Compound	System	Functional	Remark	Result
amorphous In-Ga-Zn oxide (In:Ga:Zn = 1:1:2)	In atom (neighbours O at 2.10, 2.13, 2.15, 2.16 and 2.18 Å; nearest metal Ga at 2.99 Å; 3.16 Å from the defect) at interstitial H (charge 0; as H on metal; nearest metals Zn at 1.7 Å, Zn at 1.7 Å, Ga at 2.7 Å, Zn at 3.1 Å and In at 3.2 Å)	HSE06 on r2SCAN geometries	a learned potential made the glass; the structure isn't a minimum in HSE06; this form is never the stable one in HSE06	atomic s spin population ρ$_{s}$ in the PAW sphere -0.002 electrons; l = 1 projected spin population in the atom's PAW augmentation sphere -0.003 electrons; d contribution to the atomic spin moment inside the PAW sphere 0.001 electrons
amorphous ternary oxide containing gallium and zinc in a mole ratio of 1 to 1	O atom (neighbours Zn at 1.91 Å (which has 2 O), Zn at 2.00 Å (4 O), Zn at 2.03 Å (5 O), Zn at 2.05 Å (4 O); 3.24 Å from the defect) at an O vacancy holding one H (charge 0; as H on metal; the missing O was bonded to 2 Ga and 2 Zn; nearest metals Zn at 1.9 Å, Ga at 2.1 Å, Ga at 2.1 Å, Zn at 2.3 Å and Zn at 3.2 Å)	LAK on r2SCAN geometries	a learned potential made the glass; this form is never the stable one in HSE06	atomic s spin population ρ$_{s}$ in the PAW sphere 0.004 electrons; l = 1 projected spin population in the atom's PAW augmentation sphere 0.064 electrons
amorphous phase of In-Ga-Zn-O with 1:1:4 cation stoichiometry	O atom (neighbours Zn at 1.92 Å (which has 4 O), Zn at 2.01 Å (4 O), In at 2.18 Å (4 O), In at 2.21 Å (6 O); 3.31 Å from the defect) at an O vacancy (charge +1; the missing O was bonded to 2 In and 2 Zn; nearest metals In at 1.7 Å, Zn at 2.0 Å, Zn at 2.3 Å, Ga at 3.0 Å and In at 3.1 Å)	r2SCAN	a learned potential made the glass; this form is never the stable one in HSE06	atomic s spin population ρ$_{s}$ in the PAW sphere 0.004 electrons; l = 1 projected spin population in the atom's PAW augmentation sphere 0.047 electrons
amorphous In-Zn oxide (In:Zn = 1:3)	H atom (neighbours Zn at 1.68 Å (which has 3 O), Zn at 1.78 Å (3 O); nearest O at 2.66 and 2.71 Å; H at 1.98 Å) with the most spin in its sphere at an O vacancy holding two H (charge +1; as two H on metals; the missing O was bonded to 1 In and 3 Zn; nearest metals Zn at 1.9 Å, Zn at 2.1 Å, Zn at 2.2 Å, In at 2.4 Å and Zn at 3.0 Å)	HSE06 on r2SCAN geometries	a learned potential made the glass; the structure isn't a minimum in HSE06; this form is never the stable one in HSE06	atomic s spin population ρ$_{s}$ in the PAW sphere 0.166 electrons
amorphous phase of In-Ga-Zn-O with 1:3:6 cation stoichiometry	Zn atom (neighbours O at 1.95, 1.96, 1.96 and 2.13 Å; nearest metal Ga at 2.88 Å; 3.63 Å from the defect) at an O vacancy (charge +1; the missing O was bonded to 1 In, 2 Ga and 1 Zn; nearest metals Ga at 1.7 Å, Zn at 1.9 Å, In at 2.5 Å, Ga at 2.7 Å and Ga at 3.0 Å)	r2SCAN	a learned potential made the glass; it may ionize in a larger cell; this form is never the stable one in HSE06	atomic s spin population ρ$_{s}$ in the PAW sphere 0.007 electrons; l = 1 projected spin population in the atom's PAW augmentation sphere 0.003 electrons; d contribution to the atomic spin moment inside the PAW sphere 0.000 electrons
amorphous In-Ga-Zn oxide (In:Ga:Zn = 5:1:6)	O atom (neighbours Zn at 1.94 Å (which has 4 O), In at 2.05 Å (3 O), In at 2.11 Å (5 O); 3.86 Å from the defect) at an O vacancy (charge +1; the missing O was bonded to 1 In and 3 Zn; nearest metals In at 2.0 Å, Zn at 2.4 Å, Zn at 2.5 Å, Zn at 2.7 Å and Zn at 3.7 Å)	r2SCAN	a learned potential made the glass; this form is never the stable one in HSE06	atomic s spin population ρ$_{s}$ in the PAW sphere 0.003 electrons; l = 1 projected spin population in the atom's PAW augmentation sphere 0.047 electrons
amorphous phase of In-Ga-Zn-O with 2:3:1 cation stoichiometry	Zn atom (neighbours O at 2.01, 2.03, 2.06 and 2.07 Å; H at 1.92 Å; nearest metal In at 3.19 Å; 1.92 Å from the defect) at an O vacancy holding one H (charge 0; as H on metal; the missing O was bonded to 1 In, 1 Ga and 1 Zn; nearest metals In at 1.9 Å, Zn at 2.1 Å, Ga at 2.3 Å, In at 3.3 Å and In at 3.4 Å)	LAK on r2SCAN geometries	a learned potential made the glass; it may ionize in a larger cell; this form is never the stable one in HSE06	atomic s spin population ρ$_{s}$ in the PAW sphere 0.005 electrons; l = 1 projected spin population in the atom's PAW augmentation sphere 0.006 electrons; d contribution to the atomic spin moment inside the PAW sphere 0.009 electrons
a-InGaZnO$_{4}$ at a low density of 5.24 g/cm³	H atom (nearest O at 0.967 and 2.61 Å; its O has Zn at 1.95 Å (which has 3 O), Zn at 2.07 Å (4 O), In at 2.58 Å (5 O)) at an O vacancy holding two H (charge +1; as one H on metal and a hydroxyl; the missing O was bonded to 1 In, 1 Ga and 1 Zn; nearest metals Ga at 1.7 Å, Zn at 2.0 Å, Zn at 2.9 Å, In at 3.0 Å and In at 3.6 Å)	LAK on r2SCAN geometries	a learned potential made the glass	atomic s spin population ρ$_{s}$ in the PAW sphere 0.000 electrons
amorphous ternary oxide containing indium and gallium in a mole ratio of 1 to 1	In atom (neighbours O at 2.10, 2.12, 2.23, 2.23, 2.24, 2.40 and 2.60 Å; nearest metal Ga at 3.00 Å; 4.77 Å from the defect) at an O vacancy (charge +1; the missing O was bonded to 3 In and 1 Ga; nearest metals Ga at 2.1 Å, In at 2.1 Å, In at 2.3 Å, In at 2.5 Å and Ga at 3.3 Å)	LAK on r2SCAN geometries	a learned potential made the glass; this form is never the stable one in HSE06	atomic s spin population ρ$_{s}$ in the PAW sphere 0.004 electrons; l = 1 projected spin population in the atom's PAW augmentation sphere 0.002 electrons; d contribution to the atomic spin moment inside the PAW sphere 0.000 electrons
amorphous In-Ga-Zn oxide (In:Ga:Zn = 2:1:1)	H atom (neighbours Ga at 1.74 Å (which has 4 O), In at 1.89 Å (4 O); nearest O at 2.45 and 2.48 Å; H at 2.11 Å) at an O vacancy holding two H (charge +1; as two H on metals; the missing O was bonded to 1 In, 1 Ga and 2 Zn; nearest metals In at 1.8 Å, Zn at 2.2 Å, Zn at 2.2 Å, Ga at 2.3 Å and Zn at 3.5 Å)	HSE06 on r2SCAN geometries	a learned potential made the glass; the structure isn't a minimum in HSE06; this form is never the stable one in HSE06	atomic s spin population ρ$_{s}$ in the PAW sphere 0.116 electrons
amorphous phase of In-Ga-Zn-O with 2:1:3 cation stoichiometry	Zn atom (neighbours O at 1.93, 1.95, 1.98 and 2.36 Å; H at 1.78 Å; nearest metal Zn at 2.69 Å; 1.78 Å from the defect) at interstitial H (charge 0; as H on metal; nearest metals Zn at 1.7 Å, Zn at 1.8 Å, Zn at 2.1 Å, Zn at 3.5 Å and Ga at 3.5 Å)	r2SCAN	a learned potential made the glass; the structure isn't a minimum in HSE06; this form is never the stable one in HSE06	atomic s spin population ρ$_{s}$ in the PAW sphere -0.008 electrons; l = 1 projected spin population in the atom's PAW augmentation sphere -0.005 electrons; d contribution to the atomic spin moment inside the PAW sphere 0.049 electrons
amorphous phase of In-Ga-Zn-O with 1:4:1 cation stoichiometry	O atom (neighbours Ga at 1.82 Å (which has 4 O), Ga at 1.85 Å (3 O), Ga at 2.02 Å (5 O); 2.91 Å from the defect) at an O vacancy (charge +1; the missing O was bonded to 1 In and 2 Ga; nearest metals Ga at 1.7 Å, In at 2.2 Å, Ga at 2.7 Å, In at 3.4 Å and Ga at 3.4 Å)	LAK on r2SCAN geometries	a learned potential made the glass; this form is never the stable one in HSE06	atomic s spin population ρ$_{s}$ in the PAW sphere 0.008 electrons; l = 1 projected spin population in the atom's PAW augmentation sphere 0.037 electrons
amorphous ternary oxide containing indium and zinc in a mole ratio of 1 to 1	O atom (neighbours Zn at 1.99 Å (which has 4 O), Zn at 2.01 Å (4 O), Zn at 2.02 Å (3 O), In at 2.16 Å (6 O); 2.89 Å from the defect) at an O vacancy (charge +1; the missing O was bonded to 1 In and 2 Zn; nearest metals Zn at 1.7 Å, Zn at 1.9 Å, In at 2.4 Å, In at 3.4 Å and Zn at 3.6 Å)	r2SCAN	a learned potential made the glass; it may ionize in a larger cell; this form is never the stable one in HSE06	atomic s spin population ρ$_{s}$ in the PAW sphere 0.003 electrons; l = 1 projected spin population in the atom's PAW augmentation sphere 0.030 electrons
amorphous In-Zn oxide (In:Zn = 1:2)	Zn atom (neighbours O at 1.96, 2.00, 2.00 and 2.02 Å; H at 1.76 Å; nearest metal Zn at 2.88 Å; 1.76 Å from the defect) at an O vacancy holding two H (charge +1; as two H on metals; the missing O was bonded to 2 In and 2 Zn; nearest metals Zn at 1.9 Å, In at 2.1 Å, In at 2.3 Å, Zn at 3.0 Å and Zn at 3.4 Å)	LAK on r2SCAN geometries	a learned potential made the glass; this form is never the stable one in HSE06	atomic s spin population ρ$_{s}$ in the PAW sphere -0.008 electrons; l = 1 projected spin population in the atom's PAW augmentation sphere -0.004 electrons; d contribution to the atomic spin moment inside the PAW sphere 0.081 electrons
glassy Ga$_{2}$O$_{3}$	H atom (neighbours Ga at 1.77 Å (which has 4 O); nearest O at 1.86 and 2.54 Å) at interstitial H (charge 0; as H on metal; nearest metals Ga at 1.8 Å, Ga at 2.3 Å, Ga at 2.7 Å, Ga at 3.0 Å and Ga at 3.0 Å)	LAK on r2SCAN geometries	a learned potential made the glass; this form is never the stable one in HSE06	atomic s spin population ρ$_{s}$ in the PAW sphere 0.235 electrons
amorphous ternary oxide containing gallium and zinc in a mole ratio of 5 to 1	Ga atom (neighbours O at 1.82, 1.86, 1.87 and 1.95 Å; nearest metal Ga at 2.98 Å; 4.5 Å from the defect) at an O vacancy holding one H (charge 0; as H on metal; the missing O was bonded to 3 Ga; nearest metals Ga at 1.5 Å, Ga at 1.8 Å, Ga at 2.1 Å, Ga at 3.2 Å and Ga at 3.7 Å)	r2SCAN	a learned potential made the glass; this form is never the stable one in HSE06	atomic s spin population ρ$_{s}$ in the PAW sphere 0.003 electrons; l = 1 projected spin population in the atom's PAW augmentation sphere 0.003 electrons; d contribution to the atomic spin moment inside the PAW sphere 0.001 electrons